DFT results

According to vdW-DF-C09, Ir3Co [Imm2] has a net magnetic moment of 0.6 μB/atom.
At the DFT (r2SCAN) level, a thin (010)-oriented layer of Pt<sub>5</sub>Cr (ca. 12 Å thick, outermost platinum exchanged for nickel) shows a density of states within about 0.2 eV of the Fermi level of 1.120 states/eV per atom, a spin polarisation near the Fermi level of 5.48 % and a largest spin moment on one atom of 3.106 μB.
At the M06-SX level, cubic ordered MgTe<sub>0.25</sub>Se<sub>0.75</sub> [No. 221] shows a median energy of the optical transitions of 6.447 eV.
At the DFT (PBEsol) level, Ni substituting for Ru in RuCo6 [R-3m] (25% Ni) shows a density of states within about 0.4 eV of the Fermi level of 1.249 states/eV per atom, a spin polarisation near the Fermi level of -42.47 %, a net spin moment of the cell of 37.99 μB and a largest spin moment on one atom of 1.681 μB.
At the DFT (r2SCAN) level, monoclinic Pb<sub>3</sub>S<sub>2</sub>Se(010) surface [No. 11] (4.2-Å-thick slab) shows a surface energy of 0.2 J/m2.
According to PET-MAD-S 1.6 (machine-learned potential), Ga replacing Al (next to 2 Co and 6 Ru) in orthorhombic Al<sub>3</sub>CoRu<sub>2</sub> [No. 69] (1/12 substitution) has a substitution energy of 0.8 eV.
At the DFT (r2SCAN) level, a neutral vacant Mn site in tetragonal Co<sub>2</sub>MnGe [No. 123] (pure-element reservoirs, 32-atom supercell) shows a formation energy of 3.1 eV.
At the DFT (PBEsol) level, a thin (100)-oriented layer of Al<sub>2</sub>GaTi<sub>3</sub> (~8 Å slab cut parallel to {112} of the tetragonal parent structure, with In occupying the outermost Al sites) shows a theoretical band gap of 0.0 eV.
At the GAM level, monoclinic GaAl<sub>3</sub>In<sub>6</sub>P<sub>2</sub>As<sub>8</sub> [No. 5] (remark: doubtful: it includes the strain energy of another functional's geometry) shows an energy of mixing from In3Al2PAs4 and In3Ga2PAs4 in the Imm2 structure of 1.041 meV/atom.
According to HSEsol, tetragonal ordered Ta<sub>0.8</sub>Nb<sub>0.2</sub>Mo(110) surface [No. 123] (4.5-Å-thick slab) (remark: doubtful) has a density of states within about 0.2 eV of the Fermi level of 0.953 states/eV per atom.
At the optPBE-vdW level, tetragonal ordered InP<sub>0.2</sub>As<sub>0.8</sub>(001) surface [No. 139] (14.0-Å-thick slab) (remark: doubtful: it includes the strain energy of another functional's geometry) shows a surface energy of 0.4 J/m2.
At the rVV10 level, P substituting for N (next to 1 S and 1 V) in VS2N3Cl2 [P-1] (16.7% P) (remark: doubtful: the moment doesn't fit the electron count, so bands are partly filled on this k-mesh) shows a net spin moment of the cell of 1.2 μB and a largest spin moment on one atom of 0.566 μB.
According to DFT (r2SCAN), Pb replacing In (site 4 of 4) in trigonal InAgAu [No. 156] (1/16 substitution) (remark: doubtful) has a substitution energy of 0.5 eV.
According to PET-MAD-S 1.6 (machine-learned potential), a neutral Ge antisite on the Sn site (site 1 of 5) in monoclinic Sn<sub>5</sub>Ge<sub>8</sub>C [No. 8] (pure-element reservoirs, 42-atom supercell) has a formation energy of 0.9 eV.
According to r2SCAN+rVV10, the (10-10) surface of WCo4Al [P-3m1] (4.0 Å film) has a density of states within about 0.2 eV of the Fermi level of 0.853 states/eV per atom, a spin polarisation near the Fermi level of -30.57 % and a largest spin moment on one atom of 2.024 μB.
According to HISS, tetragonal GaZrSe(100) surface [No. 129] (9.1-Å-thick slab) has a density of states within about 0.2 eV of the Fermi level of 0.435 states/eV per atom.
According to PBEsol+DMFT, tetragonal CoIrGe<sub>2</sub>(110) surface [No. 123] (6.2-Å-thick slab) has a largest lasting moment of a d shell in the paramagnet of 0.416 μB, a largest instantaneous moment of a d shell of 1.438 μB and a mass enhancement of the quasiparticles of 1.415.
At the optPBE-vdW level, a neutral O interstitial in RuNi3Si4 [R3] (32-atom cell) shows a density of states within about 0.4 eV of the Fermi level of 0.268 states/eV per atom.
At the DFT (PBEsol) level, vanadium replacing Mo in cubic CuMoZr<sub>2</sub> [No. 225] (1/8 substitution) shows a density of states within about 0.4 eV of the Fermi level of 0.764 states/eV per atom, a spin polarisation near the Fermi level of -2.38 % and a largest spin moment on one atom of 0.764 μB.
At the HSEsol level, monoclinic Nb<sub>6</sub>CP<sub>2</sub>(110) surface [No. 12] (6.3-Å-thick slab) shows a density of states within about 0.2 eV of the Fermi level of 0.447 states/eV per atom.
At the TM level, Zn replacing Ni (next to 9 Ni and 3 Sn) in rhombohedral SnNi<sub>5</sub> [No. 155] (1/20 substitution) (remark: doubtful: it includes the strain energy of another functional's geometry) shows a substitution energy of -0.1 eV.
According to hybrid DFT (HSE06), a neutral Fe-on-Ti antisite in Ti2FeRh5B2 [P4/mbm] (40-atom cell, from the pure elements) (remark: doubtful: it includes the strain energy of another functional's geometry) has a formation energy of 1.1 eV.
At the DFT (r2SCAN) level, trigonal Ga<sub>2</sub>BaGe<sub>2</sub> [No. 164] shows a formation energy of -0.4 eV/atom.
At the DFT (PBEsol) level, Mn replacing vanadium (14-fold site) in tetragonal WV<sub>8</sub> [No. 139] (1/24 substitution) shows a substitution energy of -0.6 eV.